Computed values

Compound & Space group & Case & Method & Result \\
\hline
Bi5SbTe9 & - & sheet, -0.5% biaxial strain in its plane & MACE-MPA-0 (machine-learned potential) & strain energy E$_{s}$ 0.356 meV atom⁻¹; mean in-plane stress (σ$_{xx}$ + σ$_{yy}$)/2 (negative in compression) -0.339 N/m \\
AlB2P2N & P3m1 & - & DFT-PBE & volume 11.3 Å3/atom \\
NiCoPd$_{2}$ & Fm$\bar{3}$m, #225 & 6 GPa & SCAN & magnetic moment 0.87 μ_B/atom \\
Sb$_{2}$SSeI$_{2}$ & Pmn2$_{1}$, #31 & -1.2% axial strain in the [010] direction & PBE+D3(BJ) & maximum distance from S to its first-shell neighbors 2.695 Å; average Poisson strain 0.265 % \\
AlGaBN$_{3}$ & P3m1, #156 & - & PBEsol0 & theoretical E$_{g}$^dir 5.440 eV \\
AlSc$_{2}$P$_{3}$ & P$\bar{6}$m2, #187 & 2.5 GPa & DFT (LDA) & electronic density of states near the Fermi level (within about 0.2 eV) 0.191 states/eV per atom \\
olivine-type SnMg$_{2}$S$_{4}$ & - & - & DFT-PBE & average electron effective mass 0.29 m₀ \\
MoW$_{2}$S$_{9}$ & Cmmm, #65 & 0.5 GPa & PET-OMAD-S (machine-learned potential) & volume 26.8 Å3/atom \\